At the r²SCAN-D4//ωB97X-D3(BJ) level, gaseous SiHF2I (name: difluoroiodosilane) shows an ionization energy (adiabatic) of 9.99 eV.
According to PBE0-D3(BJ)//ωB97X-D3(BJ), gaseous GeCl3(NHtBu) (name: (tert-butylamino)trichlorogermane) (remark: not checked against measurements; the ion is at best metastable) has an ionization energy (adiabatic) of 8.60 eV.
At the r²SCAN-D4//ωB97X-D3(BJ) level, gaseous THF (name: tetrahydrofuran) shows an ionization energy (adiabatic) of 8.92 eV.
At the r²SCAN-D4//ωB97X-D3(BJ) level, gaseous ScF2 (name: scandium difluoride) shows an ionization energy (adiabatic) of 6.91 eV.
According to CCSD(T)//ωB97X-D3(BJ), gaseous Pd(OAc) (name: (acetato)palladium) (remark: not checked against measurements) has an ionization energy (adiabatic) of 8.42 eV, an AEA (anion rearranges) of 1.42 eV and an E(neutral) − E(anion) at the rearranged anion geometry of 2.52 eV.
According to ωB97M-V//ωB97X-D3(BJ), gaseous ZnFBr (name: bromofluorozinc) (remark: not checked against measurements) has an ionization energy (adiabatic) of 11.10 eV, a VEA of 0.26 eV, an adiabatic electron affinity of 1.07 eV and a first VDE of the corresponding monoanion of 2.28 eV.
At the ωB97M-V//ωB97X-D3(BJ) level, gaseous SnCl(SMe2) (name: chloro(dimethyl sulfide)tin) (remark: not checked against measurements) shows an ionization energy (adiabatic) of 6.17 eV.
At the CCSD(T)//ωB97X-D3(BJ) level, gaseous ZrI3 (name: zirconium triiodide) (remark: not checked against measurements) shows an ionization energy (adiabatic) of 7.38 eV.
At the ωB97M-V//ωB97X-D3(BJ) level, gaseous IrFCl2 (name: dichlorofluoroiridium) (remark: not checked against measurements; a ground state's spin is unsure) shows an ionization energy (adiabatic) of 9.94 eV.
According to CCSD(T)//ωB97X-D3(BJ), gaseous SF3 (name: sulfur trifluoride) has an ionization energy (adiabatic) of 8.21 eV and an adiabatic electron affinity of 3.00 eV.
At the ωB97M-V//ωB97X-D3(BJ) level, gaseous TiCl3(OMe2) (name: trichloro(dimethyl ether)titanium) (remark: not checked against measurements) shows an ionization energy (adiabatic) of 7.45 eV.
According to B2GP-PLYP-D3(BJ)//ωB97X-D3(BJ), gaseous Se(iPr)2 (name: diisopropylselenium) (remark: not checked against measurements) has an ionization energy (adiabatic) of 7.83 eV.